Computed values

r2SCAN gives AuCu2Rh (P4/mmm) a density of states at the Fermi energy including spin-orbit interaction of 0.75 per eV per atom.

r2SCAN predicts that GaMn2Pt5 (Pbam) has a density of states at the Fermi energy including spin-orbit interaction of 0.35 per eV per atom.

r2SCAN predicts that Ag2La5Pt (Pbam) has a density of states at the Fermi energy including spin-orbit interaction of 1.11 per eV per atom.

r2SCAN gives CrPt8V2 (C2/m) a density of states at the Fermi energy including spin-orbit interaction of 0.85 per eV per atom and an atomisation energy per atom including spin-orbit effects of 5.34 eV atom⁻¹.